Task: estimate the DFT (PBEsol) result for an ordered Hf0.5Ti0.5O2(0 0 1) slab (space group P21, monoclinic) (5.0-Å-thick slab).
Answer: E_vac − E_VBM 4.7 eV

Task: estimate the DFT (PBEsol) result for an ordered In0.2Ga0.4Al0.4P(11-20) slab (space group R3m, rhombohedral) (5.9-Å-thick slab).
Answer: E_vac − E_VBM 5.5 eV

Q: What does PBE0@PBE give for an ordered Si0.5Ge0.5(0001) slab (space group R-3m, rhombohedral) (19.4-Å-thick slab passivated with hydrogen)?
A: The E_vac − E_VBM is 5.2 eV.

Q: What does DFT (PBEsol) give for a (110) surface slab of AlAs (slab thickness of about 12 Å)?
A: The E_vac − E_VBM is 5.2 eV.

Task: estimate the HSE06@PBE result for an ordered Ge0.5Si0.5O2(0 0 1) slab (space group C2, monoclinic) (6.3-Å-thick slab).
Answer: E_vac − E_VBM 9.5 eV

Q: What does DFT-LDA give for an Al5InP3As3(0 1 0) slab (space group Cm, monoclinic) (17.9-Å-thick slab)?
A: The E_vac − E_VBM is 5.4 eV.

Q: What does DFT (PBEsol) give for a KAgTe(1 0 0) slab (space group P4/nmm, tetragonal) (7.1-Å-thick slab)?
A: The E_vac − E_VBM is 3.7 eV.

Task: estimate the DFT (PBE) result for an ordered Sn0.5Ge0.5N(0 1 0) slab (space group Ima2, orthorhombic) (3.9-Å-thick slab).
Answer: E_vac − E_VBM 5.0 eV

Task: estimate the PBE+D3(BJ) result for a 2D slab of ordered In0.5Ga0.5Se (space group P3m1, trigonal) (thickness of 2 layers) (remark: doubtful).
Answer: E_vac − E_VBM 5.7 eV

Task: estimate the r2SCAN+D3(BJ) result for a 2D slab of MoSSe (space group P-3m1, trigonal) (1L nanosheet) (remark: doubtful).
Answer: E_vac − E_VBM 6.2 eV

Task: estimate the LAK result for the (11-20) surface of Mg2CdZnS4 (space group R-3m) (9.2 Å film).
Answer: E_vac − E_VBM 5.4 eV

Q: What does DFT (PBEsol) give for an ordered ZnS0.5Se0.5(0 1 0) slab (space group Pmc21, orthorhombic) (6.7-Å-thick slab)?
A: The E_vac − E_VBM is 5.6 eV.

Q: What does HSE06@PBE give for a Mg3STe2(11-20) slab (space group P3m1, trigonal) (6.5-Å-thick slab)?
A: The E_vac − E_VBM is 6.1 eV.

Task: estimate the DFT (r2SCAN) result for an ordered Mg0.5Cd0.5S(11-20) slab (space group R3m, rhombohedral) (4.1-Å-thick slab).
Answer: E_vac − E_VBM 6.7 eV

Task: estimate the r2SCAN+D4 result for a 2D slab of alpha-HgI2 (thickness of 5 layers).
Answer: E_vac − E_VBM 6.3 eV

Q: What does rVV10 give for a rocksalt CsCl(0 0 1) slab (space group Fm-3m, cubic) (14.2-Å-thick slab)?
A: The E_vac − E_VBM is 5.9 eV.
As measured, CsCl (Pm-3m) has an ionisation energy of 7.71 eV (photoelectric threshold).